PET-OMAD-S (machine-learned potential) run on rhombohedral ordered Hf₀.₅Ti₀.₅N(112̄0) [R3̄m], film thickness 9.3 Å finished: γ_surf = 2.83 J m⁻²
hybrid DFT (HSE06) run on monoclinic ZrTi₂N₂O₃ [C2/m] finished: calculated maximum bandgap in the neighbourhood of the Fermi energy = 3.165 eV, calculated E_LUMO − E_HOMO = 3.165 eV
PBEsol+D3(BJ) run on CdHgSTe [P3m1], neutral Hg vacancy (site 1 of 3), 36-atom cell finished: net μ_spin per cell = 0.007 Bohr magnetons, maximum site-projected spin moment = 0.001 Bohr magnetons
DFT-PBEsol run on Hf₄Sb₂AsP, film, in (112̄0) orientation,, t ≈ 8 Å, outermost P atoms replaced with N finished: workfunction = 3.92 eV
r²SCAN+SOC run on hexagonal Hf₄ZnInN₂ [P6̄m2] finished: average DOS within approximately ±0.4 eV of the Fermi level = 0.306 states/eV per atom
DFT (r2SCAN) run on orthorhombic LaTaN₂O [Fmm2], As_N center (6-fold site), 1 in every 16 substituted finished: cell length a = 7.922 angstrom, lattice constant b = 8.400 angstrom, cell parameter along the c axis = 8.268 angstrom, mean distance between the dopant and its 2 nearest neighbours = 2.397 angstrom, change in average atomic volume = 3.986 %
HSE12s run on NbPdSi [P-62m] finished: calculated bandgap energy = 0.00 eV
PET-OMat-S (machine-learned potential) run on Ru5Rh [R32], (10-10) surface, 6.7 Å film finished: γ_surf = 3.14 J m⁻²
DFT-PBEsol run on monoclinic Ag₈Zn₂Ga(001) [C2/m], film thickness 12.2 Å finished: average DOS within approximately ±0.2 eV of the Fermi level = 0.358 states/eV per atom
DFT (LDA) run on tetragonal Ti₂RhSi₂(100) [P4/mbm], film thickness 6.1 Å finished: workfunction = 4.36 eV
AM05 run on monoclinic PdAgF₄ [C2/c] finished: average DOS within approximately ±0.4 eV of the Fermi level = 0.539 states/eV per atom
DFT-PBEsol run on orthorhombic BaBi₅ [Immm] (remark: doubtful: it relaxed to a cell whose proportions differ from the given one's by over 8%) finished: heat of formation = -0.33 eV atom⁻¹